Calculated properties

[PET-OMAD-S (machine-learned potential)] monoclinic Ba3Cu6SiGe2 (space group C2/m), C2/m-type order, 56% pairs of dissimilar atoms: relative energy taking the C2/m atomic ordering with 67% unlike-species pairs as zero = 0.048 meV/atom
[r²SCAN] tetragonal CuIn3Sb2Te2 (space group P-4m2): enthalpy of formation = -0.3 eV per atom
[HSE] trigonal gold silver antimonide (Au5Ag4Sb) (space group P3m1), external pressure of 4 GPa: calculated bandgap = 0.0 eV
[r2SCAN+D3(BJ)] monoclinic Rb6H4ClF (space group C2/m): lowest zone-centre optic mode frequency (negative when imaginary) = 42.34 cm-1, mean clamped-ion dielectric constant = 2.482, n_avg (long-wavelength limit, mean over directions) = 1.575
[GFN1-xTB (tight binding)] rhombohedral gallium aluminum indium nitride (Ga4AlInN6) (space group R3), +2% biaxial strain parallel to (11-20), zero out-of-plane strain: strain energy per atom = 7.369 meV/atom, average in-plane normal stress (+ tensile, − compressive) = 4.179 GPa
[GGA-PBEsol] tetragonal iron cobalt silicide (Fe3Co4Si) (space group P4/mmm): cell volume per atom = 11 A^3/atom
[GGA-PBEsol] orthorhombic Ba2SiS4 (space group Ama2): direction-averaged hole mass m_h (harmonic mean) = 1.253 m₀
[HSE] ZrTi2Pt3Si3 (space group P3m1), -1% biaxial strain in the (0001) plane: lattice parameter a = 4.146 angstrom, c lattice constant = 10.37 angstrom, mass density = 9.211 g/cm³, average nearest-neighbor distance ⟨d_NN⟩ = 2.527 angstrom, distance from titanium to the closest atom in its first coordination shell = 2.501 angstrom, longest Ti–neighbour distance in the first coordination sphere = 2.544 angstrom
[optB88-vdW] Ag4Co (space group Ibam), +1.5% uniaxial strain along [100], other dimensions held: DOS near E_F (about ±0.2 eV) = 0.730 states/eV per atom, electron spin polarization in an energy window around E_F = -60.94 %, highest spin magnetic moment among all atomic sites = 1.562 μ_B
[AM05] orthorhombic copper gallium germanide (Cu12Ga3Ge) (space group Fmm2), +1% isotropic strain within the (100) plane: DOS near E_F (about ±0.4 eV) = 0.299 states/eV per atom
[r²SCAN] orthorhombic Ta4Pd intermetallic (space group Fmmm): DOS near E_F (about ±0.2 eV) = 0.987 states/eV per atom
[GGA-PBEsol] trigonal Zn3STe2 (space group P3m1): calculated min. direct gap = 0.259 eV
[r²SCAN] tetragonal MgSn4S2Te3 (space group I4/mmm) (remark: doubtful: the gap is so narrow that the bands may be crossed or inverted): calculated bandgap = 0.1 eV
[r²SCAN] monoclinic C4H10Cl2N10Zn (space group C2/c), external pressure of 8 GPa (remark: doubtful): direction-averaged hole mass m_h (harmonic mean) = 6.330 m₀
[MS1] cubic cadmium lead sulfide (Cd3PbS4) (space group Pm-3m): enthalpy of formation = -0.4 eV per atom
[r²SCAN] monoclinic gallium aluminum phosphide (GaAl2P3) (space group Cc), uniaxial strain ε = +1% along [100]: electron effective mass = 0.34 m₀